{"compound": "gallium nitride", "system": "fluorine incorporated on the nitrogen sublattice adjacent to the hydrogen interstitial, C1 geometry, q = +1", "method": "RPBE at r2SCAN's lattice", "⟨d(H–Ga)⟩ (defect H, 2 neighbors, 72-site cell, 1 k-point) [Å]": 1.666, "⟨d(F–Ga)⟩ (defect F, 2 neighbors, 72-site cell, 1 k-point) [Å]": 1.965}
{"compound": "titanium disilicide", "space_group": "Fddd, #70", "system": "random vacancies on the Si sublattice, 11.9 defects per 100 lattice sites, i.e. 18% of the Si sublattice, static lattice, directionally averaged", "method": "r2SCAN + Kubo-Greenwood on PBEsol geometries", "remark": "not checked against measurements; the lattice partly rebuilt itself on relaxing; a cell changed shape, which a film might not allow; not fully relaxed", "residual resistivity ρ_0 [uOhm cm]": 155, "residual electrical resistivity normalized by defect concentration [μΩ cm per % of sites]": 13}
{"compound": "IrF6·(CH3)3CNH2 adduct preceding gas-phase protolysis to Ir((CH3)3CNH)F5 and HF", "system": "on the quartet potential energy surface", "method": "PW6B95-D3(BJ)//ωB97X-D3(BJ)", "remark": "not checked against measurements; strong spin-orbit coupling is left out", "enthalpy change from the free reactants at 298 K [kJ mol⁻¹]": -110.1}
{"compound": "amorphous HfO2 surface with an F coverage of 6.7 nm⁻²", "system": "ligand transfer F* + HCl → Cl* + HF, which hands Cl to a top Hf atom (originally bonded to 5 F and 1 O), cell area 1.19 nm²", "method": "transition-state theory on ωB97M-V//r2SCAN+rVV10", "remark": "r2SCAN+rVV10 missed its lab check on barriers; a lower path may exist; a more strongly bound state lies off this path; one patch of a glass that a learned potential made; the barrier may be largely the molecule's release from another site; the products lie above the transition state; the surface is metastable, as it has a lower form", "log10(k/s⁻¹) from the adsorbed state at 150 °C": 6.0, "log10(k/s⁻¹) from the adsorbed state at 250 °C": 7.4, "log10(k/s⁻¹) from the adsorbed state at 350 °C": 8.3}
{"compound": "model native oxide of Cu: Cu2O(100), bridging OH coverage 5.6 per nm²", "system": "reaction aniline → NHPh* + H* (by N-H scission), supercell area of 1.43 nm²", "method": "optB88-vdW//r2SCAN+rVV10", "remark": "not checked against measurements", "energy of the adsorbed products relative to the separated reactants [eV]": -0.85}
{"compound": "4H-silicon carbide", "system": "yttrium incorporated on the carbon sublattice, 4H structure, yttrium shifted off the quasicubic carbon site to an interstitial-like position next to the vacancy, charge state +3", "method": "HSE", "remark": "from a small supercell, whose images affect the defect strongly", "on-site force constant of Y along the softest direction [eV/Å²]": 11.1, "on-site force constant of Y along the intermediate principal axis [eV/Å²]": 18.0, "on-site spring constant k_max of yttrium in the direction of greatest stiffness [eV/Å²]": 39.6}
{"compound": "amorphous Ga-Zn-O with Ga:Zn = 1:5", "system": "O atom (bonded to 4 Zn at 1.90 to 2.02 Å), no defects, quench #1", "method": "LAK on r2SCAN geometries", "remark": "such values missed their lab check; a learned potential made the glass", "C_Q (e²qQ/h) of ¹⁷O [MHz]": 1.51}
{"compound": "a free-standing (011) film of 8 cation layers cut from polar orthorhombic (Pca21) ZrO2", "system": "polar axis c, at -3% biaxial strain, with 1 × (OH⁻ added on the positive face and H⁺ added on the negative face) per 36 Å² cell", "method": "HSE06 on r2SCAN+rVV10 geometries", "remark": "not checked against measurements", "energy of the equally strained parent crystal relative to the unstrained bulk monoclinic (P21/c) phase [meV per cation]": 129.7}
{"compound": "hydrogenated amorphous silicon carbonitride (SiCN:H) with 39% H (modelled as Si36N22C28H54)", "system": "reaction Si-CH3 + CH3OH → Si-OCH3 + CH4 of one molecule with one Si-CH3 bond, at one 1.86 Å bond picked for a low product, with the attacked Si bonded to 1 H, 2 N and 1 C, and the leaving C to 3 H and 1 Si at angles of 105°, 107° and 120° to the bond", "method": "r2SCAN on r2SCAN+rVV10 geometries", "remark": "not checked against measurements; the glass is a bond-switching model", "reactant complex energy with respect to the isolated molecule and the empty glass [eV]": -0.03}
{"compound": "interstitial F at the tetragonal WSi2(110)/Ti-terminated TiN(111) interface", "system": "solute at its lowest-energy site, one per 0.71 nm², with TiN strained 1.2% and 0.4% to fit a 4:9 surface-cell match at 0.2° rotation", "method": "r²SCAN", "remark": "an idealized interface, with no sites tried inside the TiN", "distance from the F solute to the nearest Ti atom [Å]": 2.01, "distance from the F solute to the nearest W atom [Å]": 2.08, "distance from the F solute to the nearest N atom [Å]": 2.52, "distance from the F solute to the nearest Si atom [Å]": 2.54, "Bader partial charge of the F impurity atom [e]": -0.82, "atomic volume of the F solute (Voronoi) [Å3]": 10.0}
{"compound": "amorphous Ga-Zn-O with Ga:Zn = 2:1", "system": "Ga atom (with a share of the trapped electrons; neighbours O at 1.94, 1.97, 1.97 and 2.09 Å; nearest metal Ga at 2.41 Å; 2.52 Å from the defect) at interstitial H (charge -1; as a hydroxyl; nearest metals Ga at 2.5 Å, Ga at 2.5 Å, Zn at 2.9 Å, Ga at 3.0 Å and Ga at 3.2 Å)", "method": "r²SCAN", "remark": "a learned potential made the glass; metals trap two of the electrons, and in HSE06 such forms are almost never as stable as charge +1; includes a lasting rearrangement of the glass", "number of s electrons gained within the atom's sphere on introducing the defect": 0.09}
{"compound": "gas-phase CH3CHF2 fragmenting into CH3CHF and atomic fluorine", "system": "parent molecule: 1,1-difluoroethane", "method": "CCSD(T)//ωB97X-D3(BJ)", "remark": "not checked against measurements", "bond dissociation energy (BDE) at 0 K [eV]": 5.17}